OH on unpassivated TaC(100), non-dissociative adsorption, θ = 0.78 nm⁻²
functional: rev-vdW-DF2
remark: the same calculation in r2SCAN+rVV10 missed its lab check
adsorption energy (negative if bound): -4.11 eV

O2 adsorbed on Rh(111) precovered with 1.3 hfac per nm², 1.57 nm² cell, hfac: hexafluoroacetylacetonate
functional: RPBE//rev-vdW-DF2
remark: the same calculation in rev-vdW-DF2 missed its lab check on clean surfaces
adsorption energy (negative if bound): -0.87 eV

AlCl3 adsorbed on Al/Ni-terminated NiAl(110) precovered with 3.0 ethylcyclopentadienyl groups per square nanometre, cell cross-section 1.64 nm^2
functional: r2SCAN+rVV10//rev-vdW-DF2
remark: the same calculation in rev-vdW-DF2 missed its lab check on clean surfaces
adsorption energy (negative if bound): -1.72 eV

TaCl5 adsorbed on Al-terminated Al3Ta(110) precovered with 4.3 I per nm², 1.4 nm² cell
functional: optB88-vdW//rev-vdW-DF2
remark: the same calculation in rev-vdW-DF2 missed its lab check on clean surfaces
adsorption energy (negative if bound): -0.91 eV

SiH3Cl adsorbed on Si-terminated MnP-type RhSi(011) (axes b < a < c) precovered with 8.8 Cl per nm², 1.58 nm² cell
functional: RPBE//rev-vdW-DF2
remark: the same calculation in rev-vdW-DF2 missed its lab check on clean surfaces
adsorption energy (negative if bound): 0.26 eV

IrF6 adsorbed on Si-terminated IrSi(011) (axes b < a < c) precovered with 7.6 CH3 per nm², cell cross-section 1.57 nm^2
functional: optB88-vdW//rev-vdW-DF2
remark: the same calculation in rev-vdW-DF2 missed its lab check on clean surfaces; the layer rearranges into a higher form than its reference, and a lower one may exist
adsorption energy (negative if bound): -3.15 eV

SiH3Cl on Ni/Si-terminated NiSi(111) with 1.9 dmap nm⁻² preadsorbed, 1.54 nm² cell, dmap: 1-dimethylamino-2-propoxide
functional: r2SCAN+rVV10//rev-vdW-DF2
remark: the same calculation in rev-vdW-DF2 missed its lab check on clean surfaces; the layer has a lower arrangement that the search missed
adsorption energy (negative if bound): -0.84 eV

CF2 on unpassivated GaP(110), non-dissociative adsorption, θ = 0.80 nm⁻²
functional: RPBE-D3//r2SCAN+rVV10
remark: the same calculation in r2SCAN+rVV10 missed its lab check; a bond of the surface opens
adsorption energy (negative if bound): -1.03 eV

CO-precovered Mo(110) (10.7 CO per nm²) with adsorbed HCOOH, cell cross-section 1.12 nm^2
functional: RPBE//rev-vdW-DF2
remark: the same calculation in rev-vdW-DF2 missed its lab check on clean surfaces
adsorption energy (negative if bound): 0.69 eV
change in adsorption energy from the clean surface (positive if weaker): 1.36 eV

Hf(NMe2)4 adsorbed on GaAs(110), with one OH on each top Ga and one H on each top As, coverage 0.74 per nm², intact
functional: r2SCAN+rVV10
remark: not checked against measurements; the surface is metastable, as it has a lower form; at best metastable, as a reacted form is lower in r2SCAN+rVV10; a bond of the surface opens
adsorption energy (negative if bound): -1.89 eV

Al-terminated θ-CuAl2(001) precovered with 2.2 dmap per nm², with AlH(CH3)2 adsorbed, 1.83 nm² cell, dmap: 1-dimethylamino-2-propoxide
functional: r2SCAN+rVV10//rev-vdW-DF2
remark: the same calculation in rev-vdW-DF2 missed its lab check on clean surfaces; the layer rearranges into a higher form than its reference, and a lower one may exist
adsorption energy (negative if bound): -1.48 eV

Ti(CH3CH(CH3)O)4 adsorbed on Si-terminated C54-TiSi2(111) precovered with 7.7 CH3 per nm², cell cross-section 1.82 nm^2
functional: r2SCAN+rVV10//rev-vdW-DF2
remark: the same calculation in rev-vdW-DF2 missed its lab check on clean surfaces; the surface itself rearranges; an adsorbed state may be short-lived
adsorption energy (negative if bound): -0.88 eV

(CH3)3CNH2 on Ru(0001) with 9.8 preadsorbed O atoms per nm², cell cross-section 1.02 nm^2
functional: r2SCAN+rVV10//rev-vdW-DF2
remark: the same calculation in rev-vdW-DF2 missed its lab check on clean surfaces
adsorption energy (negative if bound): -1.95 eV
change in adsorption energy from the clean surface (positive if weaker): -0.30 eV

N2 on Ir(111) with 7.8 preadsorbed Cl atoms per nm², cell cross-section 1.03 nm^2
functional: rev-vdW-DF2
remark: this method missed its lab check on clean surfaces; the layer rearranges into a higher form than its reference, and a lower one may exist; the search may have missed a lower arrangement of the layer
adsorption energy (negative if bound): -0.26 eV
change in adsorption energy from the clean surface (positive if weaker): 0.37 eV

Sn(NMe2)4 adsorbed on Si(100)-(2×1), with one NH2 and one H on each dimer, and every NH2 on the same side of the row, non-dissociative adsorption, θ = 0.85 nm⁻²
functional: rev-vdW-DF2//r2SCAN+rVV10
remark: not checked against measurements
adsorption energy (negative if bound): -0.75 eV

HNEt2 adsorbed on bare monoclinic HfO2(-111), coverage 0.76 per nm², intact
functional: ωB97M-V//r2SCAN+rVV10
adsorption energy (negative if bound): -1.75 eV

cyclo[CH2CH2CH2CH2CH2] on the Mo/Si-terminated tetragonal MoSi2(110) surface
functional: rev-vdW-DF2
remark: this method missed its lab check
adsorption energy (negative if bound): -0.63 eV
formation energy (against CH4(g) and H2(g)): 2.83 eV

acetic acid adsorbed on fluorinated α-Al2O3(1-102), with 8.2 terminal F and 8.2 bridging F per nm², non-dissociative adsorption, θ = 0.82 nm⁻²
functional: HSE06-D3//r2SCAN+rVV10
remark: not checked against measurements; the surface is metastable, as it has a lower form; a bond of the surface opens
adsorption energy (negative if bound): -2.41 eV

SiCl4 adsorbed on Ni-terminated δ-Ni2Si(100) (axes b < a < c) precovered with 2.9 CH2CHCH2 per nm², 1.05 nm² cell
functional: optB88-vdW//rev-vdW-DF2
remark: the same calculation in rev-vdW-DF2 missed its lab check on clean surfaces
adsorption energy (negative if bound): -0.65 eV

atomic N adsorbed on bare anatase TiO2(001), coverage 0.78 per nm²
functional: RPBE-D3//r2SCAN+rVV10
remark: not checked against measurements; the real surface's reconstruction is left out; the surface is metastable, as it has a lower form; a bond of the surface opens
adsorption energy (negative if bound): -2.95 eV
adsorption energy (against half a free N2 molecule): 2.11 eV

atomic Cl adsorbed on Si-terminated Mo3Si(110) precovered with 17.7 Si per nm², 1.35 nm² cell
functional: rev-vdW-DF2
remark: this method missed its lab check on clean surfaces; the search may have missed a lower arrangement of the layer
adsorption energy (negative if bound): -3.58 eV
change in adsorption energy from the clean surface (positive if weaker): -0.24 eV

WF6 on the (0001) surface of low quartz, α-SiO2, with 9.7 F per nm², non-dissociative adsorption, θ = 0.70 nm⁻²
functional: RPBE-D3//r2SCAN+rVV10
remark: not checked against measurements
adsorption energy (negative if bound): -0.21 eV

BDMADMS on bare Pd(111), non-dissociative adsorption, θ = 0.95 nm⁻²
functional: r2SCAN+rVV10
remark: this method missed its lab check
adsorption energy (negative if bound): -1.96 eV

pyridine adsorbed on GaN(10-10), with one OH on each top Ga and one H on each top N, coverage 1.01 per nm², intact
functional: HSE06-D3//r2SCAN+rVV10
remark: not checked against measurements
adsorption energy (negative if bound): -0.69 eV

RuCp2/NiO(100), bare surface, non-dissociative adsorption, θ = 0.73 nm⁻²
functional: HSE06-D3//r2SCAN+rVV10
remark: not checked against measurements; no Hubbard U
adsorption energy (negative if bound): -0.76 eV

EtSH adsorbed on diamond(111), with one H on each top C atom, non-dissociative adsorption, θ = 1.14 nm⁻²
functional: HSE06-D3//r2SCAN+rVV10
remark: not checked against measurements
adsorption energy (negative if bound): -0.34 eV

SiH3CH3 on the CH3-modified TaSi2(10-12) slab (silicon termination, initial CH3 surface density 7.9 per nm²), cell cross-section 1.53 nm^2
functional: r2SCAN+rVV10//rev-vdW-DF2
remark: the same calculation in rev-vdW-DF2 missed its lab check on clean surfaces; the surface itself rearranges; the layer rearranges into a lower form than its reference; an adsorbed state may be short-lived
adsorption energy (negative if bound): -0.14 eV

dicobalt hexacarbonyl tert-butylacetylene adsorbed on hydroxylated rutile SnO2(110), with 4.7 terminal OH and 4.7 bridging OH per nm², non-dissociative adsorption, θ = 0.78 nm⁻²
functional: RPBE-D3//r2SCAN+rVV10
remark: not checked against measurements; depends on the slab's thickness
adsorption energy (negative if bound): -0.83 eV

CH3 on RuAl(100) with Al termination and an Ru precoverage of 22.3 per nm², cell cross-section 1.07 nm^2
functional: RPBE//rev-vdW-DF2
remark: the same calculation in rev-vdW-DF2 missed its lab check on clean surfaces; the surface itself rearranges; the layer rearranges into a lower form than its reference; the layer is metastable
adsorption energy (negative if bound): -2.23 eV
change in adsorption energy from the clean surface (positive if weaker): -0.20 eV

atomic N adsorbed on fluorinated hexagonal La2O3(0001), with 15.0 F per nm², adsorbate density 0.83 nm^-2
functional: HSE06-D3//r2SCAN+rVV10
remark: not checked against measurements; one of several forms of this termination; the surface is metastable, as it has a lower form; a bond of the surface opens
adsorption energy (negative if bound): -1.98 eV
adsorption energy (against half a free N2 molecule): 2.93 eV

CH3 on Al3Ti(110) with Al termination and an F precoverage of 15.0 per nm², cell cross-section 1.4 nm^2
functional: r2SCAN+rVV10//rev-vdW-DF2
remark: the same calculation in rev-vdW-DF2 missed its lab check on clean surfaces; the surface itself rearranges; the layer rearranges into a lower form than its reference; may include a further rebuilding of the surface
adsorption energy (negative if bound): -2.65 eV
change in adsorption energy from the clean surface (positive if weaker): -0.89 eV

MoCl5 on H-terminated 4H-SiC(0001), all top-layer Si dangling bonds capped by H, non-dissociative adsorption, θ = 1.02 nm⁻²
functional: HSE06-D3//r2SCAN+rVV10
remark: not checked against measurements; the gap nearly closes, so it's sensitive to the cell and method
adsorption energy (negative if bound): -0.57 eV